- a regular O atom near the interface of amorphous SiO2 on amorphous InGaZnO4 (model 2), 2.9 Å into the amorphous SiO2 from interface 1, total charge +1, reaction: O-H → H on another O, sought towards the channel's middle: r2SCAN + harmonic transition-state theory (remark: one path at one site in one model; only one step of a longer route, starting from an intermediate; only H's modes are counted; no tunnelling; not checked against measurements) kinetic isotope effect on the forward rate, hydrogen over deuterium (at 125 °C) 3.5, kinetic isotope effect on the forward rate, hydrogen over deuterium (at 400 °C) 2.3, kinetic isotope effect on the reverse rate, hydrogen over deuterium (at 125 °C) 3.2, kinetic isotope effect on the reverse rate, hydrogen over deuterium (at 400 °C) 2.2
- a regular Si-O bond near the interface of SiO2 on Si0.5Ge0.5(001) strained to Si, 0.6 Å into the Si0.5Ge0.5 from interface 1, total charge 0, reaction: Si-O + NH3 → Si-NH2 + H-O: r2SCAN + harmonic transition-state theory (remark: one path at one site in one model; the bonds that change differ from those named; more than one step, with one saddle converged; only H's modes are counted; no tunnelling; not checked against measurements) kinetic isotope effect on the forward rate, hydrogen over deuterium (at 125 °C) 4.1, kinetic isotope effect on the forward rate, hydrogen over deuterium (at 400 °C) 2.4, kinetic isotope effect on the reverse rate, hydrogen over deuterium (at 125 °C) 3.4, kinetic isotope effect on the reverse rate, hydrogen over deuterium (at 400 °C) 2.3
- Ga dangling bond back-bonded to three N atoms near the interface of SiO₂ on the polar faces of GaN, 0.7 Å into the GaN from interface 1, the Ga face, (0001), of GaN against SiO2, total charge 0, reaction: Ga-Cl + H2O → Ga-OH + HCl: r2SCAN + harmonic transition-state theory (remark: one path at one site in one model; only H's modes are counted, with one too many at the saddle; no tunnelling; not checked against measurements) kinetic isotope effect on the forward rate, hydrogen over deuterium (at 125 °C) 2.1, kinetic isotope effect on the forward rate, hydrogen over deuterium (at 400 °C) 1.4, kinetic isotope effect on the reverse rate, hydrogen over deuterium (at 125 °C) 1.2, kinetic isotope effect on the reverse rate, hydrogen over deuterium (at 400 °C) 1.1
- near-interface O vacancy in Al₂O₃/Al₀.₂₅Ga₀.₇₅N(0001), 2.7 Å into the amorphous Al2O3 from interface 1, the Ga face, (0001), of Al0.25Ga0.75N against Al2O3, total charge +2, reaction: H in the O vacancy + H on a nearby anion → the vacancy + H2: r2SCAN + harmonic transition-state theory (remark: one path at one site in one model; only H's modes are counted, with one too many at the saddle; no tunnelling; not checked against measurements) kinetic isotope effect on the forward rate, hydrogen over deuterium (at 125 °C) 1.4, kinetic isotope effect on the forward rate, hydrogen over deuterium (at 400 °C) 1.1
- SiO₂ layer on Si(001), Si dangling bond (backed by three Si, a model of the Pb1 centre) near the interface, 0.6 Å into the Si from interface 2, total charge 0, reaction: Si-H + H2S → Si-SH + H2: r2SCAN + harmonic transition-state theory (remark: one path at one site in one model; the reactants have a lower arrangement; only H's modes are counted; no tunnelling; not checked against measurements) kinetic isotope effect on the forward rate, hydrogen over deuterium (at 125 °C) 3.1, kinetic isotope effect on the forward rate, hydrogen over deuterium (at 400 °C) 2.1
- SiO2 on Si0.75Ge0.25(110) strained to Si, Si dangling bond (backed by three Si, a centre of the Pb family) near the interface, 0.7 Å into the Si0.75Ge0.25 from interface 2, total charge 0, reaction: Si• + HF → Si-F + H: r2SCAN + harmonic transition-state theory (remark: one path at one site in one model; the released atom ends up bonded, not free; only H's modes are counted; no tunnelling; not checked against measurements) kinetic isotope effect on the forward rate, hydrogen over deuterium (at 125 °C) 5.9, kinetic isotope effect on the forward rate, hydrogen over deuterium (at 400 °C) 2.9, kinetic isotope effect on the reverse rate, hydrogen over deuterium (at 125 °C) 2.1, kinetic isotope effect on the reverse rate, hydrogen over deuterium (at 400 °C) 1.7